First-principles data

diffusion of the Ni vacancy along the coincidence interface of Si-terminated NiSi2(111) with O-terminated α-quartz SiO2(0001), matched at 7:4 surface cells, rotated by 19.1°, SiO2 strained by 2.4% and 2.4% / r2SCAN (remark: this method missed its lab check; an idealized interface; may depend on the cell's width) / segregation energy from the same defect in bulk NiSi2 (negative if bound) -1.84 eV
bixbyite In2O3 in Ia-3, Mg on In's site next to a vacancy of In, on the In site with 6 O neighbours at a mean 2.18 Å and the In site with 6 O neighbours at a mean 2.19 Å, net spin 2 μB at charge 0 and 1 μB at charge -1 / r2SCAN / mass-weighted displacement ΔQ between the charge states (0/-1) 4.33 amu^½ Å / largest displacement of an atom between the charge states (0/-1) 0.57 Å
α-cristobalite SiO<sub>2</sub>(101) slab terminated by 4.9 single Si–OH groups per nm² of surface, etch step (*O)3SiF + HF(g) → (*O)2SiF2 + *OH (HF breaking the Si-O back bond; biaxially strained by -2%), supercell cross-section 1.57 nm² / r2SCAN+rVV10 / length of the new Si-F bond in the product 1.59 Å / length of the new O-H bond in the product 0.97 Å
Re in P6<sub>3</sub>/mmc, Hf diffusion via vacancies, substituting for Re, as a complex with a vacant Re site / r2SCAN (remark: not checked against measurements) / migration barrier (within the (001) plane) 1.68 eV / upper bound on the migration barrier (in all three dimensions) 1.77 eV / top of the highest hop in which the guest moves (above the lowest guest-vacancy pair) 0.13 eV / solute-vacancy binding energy (positive if they attract) 0.54 eV
silicon on the aluminum site near the interface of a-Al<sub>2</sub>O<sub>3</sub> on a-SiO<sub>2</sub>, interface 2, depth 1.7 Å into a-Al<sub>2</sub>O<sub>3</sub>, 4 oxygen neighbors / HISS (remark: one site in one model; a metastable level in HSE06; the glass itself may hold the carrier; includes a wider rearrangement of the stack; not converged with the cell's size; the same calculation in HSE06 missed its lab check) / transition level above valence band of amorphous Al2O3 (+1/0) 6.05 eV
oxygen vacancy with incorporated hydrogen near the interface between amorphous Hf<sub>0.5</sub>Zr<sub>0.5</sub>O<sub>2</sub> and the amorphous SiO<sub>2</sub> beneath it, within non-crystalline Hf<sub>0.5</sub>Zr<sub>0.5</sub>O<sub>2</sub>, 1.2 Å from interface no. 1 / r2SCAN (remark: one site in one model; a nearby site is lower; a lower state of another sort isn't counted; a lower structure may be missing; the passivant doesn't stay bonded at the defect; not checked against measurements) / binding energy (positive if bound) relative to a free H atom (charge +2 before and after) 1.29 eV
4H-SiC, pair made of P at the Si position and As at the Si position, 4H polytype, charge 0, on the Si site with 4 C at 1.88 to 1.89 Å and the Si site with 4 C at 1.89 to 1.90 Å, atom: P with 4 C at 1.67 to 1.94 Å, part of the defect / r2SCAN / Bader charge of P (ground state) 2.31 e
ZnO (P63mc) at a doping level of 2.6×10²¹ cm⁻³ (6.25% substitution of Zn by Mn), periodically repeated neutral dopants, lattice constants fixed at the undoped r2SCAN values, no SOC / r2SCAN (remark: not checked against measurements; the valence band edge is ill-defined) / computed mean energy of the lowest majority-spin impurity band in the gap (above the valence band edge) 0.12 eV / computed bottom of the lowest majority-spin impurity band in the gap (above the valence band edge) 0.04 eV / computed top of the lowest majority-spin impurity band in the gap (above the valence band edge) 0.18 eV / filling of the lowest majority-spin impurity band in the gap 100 % / share on Mn of the lowest majority-spin impurity band in the gap 68 % / share on Mn's neighbors of the lowest majority-spin impurity band in the gap 18 %
bond cleavage in HCOOH* yielding COOH* and H* on the (111) facet of Ir after preadsorption of 1.2 C5H4Et per nm², cell cross-section 1.61 nm^2 / harmonic transition-state theory on RPBE//rev-vdW-DF2 (remark: the reactant is unbound in this method, so this means little) / log10 of the forward rate constant in s⁻¹ (200 °C) 5.3 / log10 of the forward rate constant in s⁻¹ (300 °C) 6.4 / log10 of the forward rate constant in s⁻¹ (400 °C) 7.2
the reaction Al(C2H5)2F* → Al(C2H5)2* + F* on Al/Ru-terminated RuAl(110) / RPBE//rev-vdW-DF2 (remark: the top lies below the separated reactants or products) / activation barrier from the adsorbed reactant 0.44 eV / energy of the transition state relative to the gas-phase reactant -0.21 eV
the gas-phase dissociative electron attachment e⁻ + ZrCl3(dmae) → ZrCl2(dmae) + Cl⁻, dmae: 2-dimethylaminoethoxo / B2GP-PLYP-D3(BJ)//ωB97X-D3(BJ) (remark: not checked against measurements) / thermochemical threshold energy at 0 K 1.51 eV
ZrN in Fm-3m, Rh at the N position / optB86b-vdW on r2SCAN geometries (remark: not checked against measurements) / solution energy (against bulk Rh and N2) 5.90 eV
interstitial O near the interface of HfSiO4 on Si(001), 0.8 Å into the amorphous HfSiO4 from interface 2, the lower (001) face of Si against HfSiO4, bonded to 2 Hf at charge 0, bonded to 1 Hf + 1 Si at charge -2 / HSE06 (remark: one site in one model; the defect moves or rebonds away from this site; its depth differs with its charge) / net spin moment (charge state -2) 0.00 μB / length of the O atom's shortest bond, to Si (charge state -2) 1.592 Å / intrinsic atomic orbital (IAO) charge of the O atom (charge state -2) -0.86 e
transition state 1 of the Ti(OH)<sub>2</sub>F-OTi(OH)<sub>3</sub> + HF<sub>2</sub>⁻ reaction in water (Ti–O scission, cluster model of TiO<sub>2</sub>), 3 further explicit waters, etchant at 1 mol/L, a path on which the metal first binds the new group; at this point: Ti-F forms / ωB97M-V/SMD//B3LYP-D4 / Ti-O Wiberg bond order (bond to the leaving group) 1.14 / intrinsic atomic orbital charge on the central Ti 1.52 e / intrinsic atomic orbital charge on the leaving O -0.76 e / Ti-F Wiberg bond order (forming bond) 0.06
bare NiSi(010), in the setting Pnma, whose b is the shortest axis, C atom (bonded to O and Cr; one of 5 alike) of intact adsorbed Cr(CO)6, coverage 0.89 per nm² / r2SCAN on r2SCAN+rVV10 geometries (remark: the thin slab distorts; the surface is metastable, as it has a lower form; at best metastable, as a reacted form is lower) / Bader charge of C (ground state) 0.94 e / range of the initial-state C 1s shifts over the like atoms (highest less lowest) 0.20 eV
C-type Y<sub>2</sub>O<sub>3</sub>, pair made of F at the O position and Ca at the Y position, charge +1, spin 1/2, on the Y site with 6 O at a mean 2.28 Å, about C1 symmetry, nucleus: O with 4 Y at 2.26 to 2.34 Å, 2.86 Å from the atom with the most spin / PBEsol on HSE06 geometries / isotropic ¹⁷O hyperfine coupling a -4.12 MHz / axial ¹⁷O hyperfine coupling b (A∥ = a + 2b) -12.9 MHz / quadrupole coupling eQVzz/h of ¹⁷O -1.51 MHz / net spin on the atom (in its Voronoi cell) 0.085 electrons
chlorine-assisted abstraction CH<sub>3</sub>OH* + Cl* → CH<sub>3</sub>O* + HCl* on Mo(110) precovered with 5.3 Cl per nm², cell cross-section 1.12 nm^2 / harmonic transition-state theory on rev-vdW-DF2 (remark: this method missed its lab check on clean surfaces' barriers; the layer rearranges into a higher form than its reference, and a lower one may exist) / log10 of the forward rate constant in s⁻¹ (200 °C, per site at unit coverages) 5.0 / log10 of the forward rate constant in s⁻¹ (300 °C, per site at unit coverages) 6.5 / log10 of the forward rate constant in s⁻¹ (400 °C, per site at unit coverages) 7.5
single Sn adatom at a square-microfacet (A-type) step on the Rh(111) surface / transition-state theory on PBEsol (remark: the same calculation in r2SCAN+rVV10 missed its lab check on barriers; the prefactor is assumed, and may be tenfold off) / rate per path of descending the step by exchange (25 °C) 0.16 s⁻¹ / rate per path of descending the step by exchange (100 °C) 64 s⁻¹ / rate per path of descending the step by exchange (250 °C) 61000 s⁻¹ / rate per path of descending the step by exchange (400 °C) 2.7e+06 s⁻¹
a-Ga-Zn-O (cation ratio Ga:Zn = 5:1), Ga atom (neighbours O at 1.87, 1.92 and 1.93 Å; H at 1.56 Å; nearest metal Ga at 3.04 Å; 1.56 Å from the defect) at an O vacancy with one H 2.9 Å away (charge -1; as H on metal; the missing O was bonded to 3 Ga; the metals nearest to the vacant site are Ga at 1.6 Å, Ga at 1.6 Å, Ga at 2.1 Å, Ga at 3.4 Å and Ga at 3.4 Å) / LAK ΔSCF on r2SCAN geometries (remark: not checked against measurements; a learned potential made the glass; metals trap two of the electrons; without the cell's charged background, about 0.2 eV higher per unit of positive charge) / core-level Ga 2p binding-energy shift (relative to its element's mean in the defect-free film) -0.23 eV
α-Al2O3 in R-3c, Cl on O's site next to F on O's site, charge +1, spin 1/2, about C1 symmetry, nucleus: O with 4 Al at 1.83 to 2.04 Å, 2.04 Å from the atom with the most spin / r2SCAN on HSE06 geometries (remark: this charge is never the stable one) / quadrupole coupling eQVzz/h of ¹⁷O 3.04 MHz / net spin on the atom (in its Voronoi cell) 0.085 electrons
reaction NiCp(NO)* → Ni(NO)* + (Cp)* on Al/Ni-terminated NiAl(110) precovered with 10.7 H per nm², cell cross-section 0.94 nm^2 / r2SCAN+rVV10//rev-vdW-DF2 (remark: the same calculation in rev-vdW-DF2 missed its lab check on clean surfaces' barriers; the layer rearranges into a higher form than its reference, and a lower one may exist; the barrier may be too high, as the path starts above the reactants' lowest state; the saddle has no imaginary mode on a rigid slab) / activation barrier from the adsorbed reactant 3.75 eV
SiH<sub>2</sub>I<sub>2</sub> adsorbed on a MnP-type RhSi(011) slab (axes b < a < c), Si-terminated and precovered with 10.1 F per nm², cell cross-section 1.58 nm^2 / r2SCAN+rVV10//rev-vdW-DF2 (remark: the same calculation in rev-vdW-DF2 missed its lab check on clean surfaces; the surface itself rearranges; the layer rearranges into a lower form than its reference; the layer has a lower arrangement that the search missed; may include a further rebuilding of the surface) / adsorption energy (negative if bound) -1.47 eV
Mo<sub>2</sub>C in Pbcn, vanadium at the Mo position / optB86b-vdW on r2SCAN geometries (remark: not checked against measurements) / solution energy (against bulk V and bulk Mo) -0.65 eV
ZrSiO<sub>4</sub> in I4<sub>1</sub>/amd, Y at the Zr position, charge 0, spin 1/2, about C1 symmetry, nucleus: Zr with 8 O at 2.06 to 2.31 Å, 2.13 Å from the atom with the most spin / r2SCAN on HSE06 geometries (remark: the defect's images may have set the spin's place; the isotropic part is numerically unsure by about 3 MHz; the isotropic part lacks core polarization; in a test radical the isotropic part was over 25% off the all-electron value) / isotropic ⁹¹Zr hyperfine coupling a 8.90 MHz